DFT results

formula & symmetry & theory & electron effective mass along a direction 17° from [001] [m0] \\
\hline
C$_8$H$_{10}$N$_6$O$_2$ & P2$_1$/c & r²SCAN+rVV10 & 7.7 \\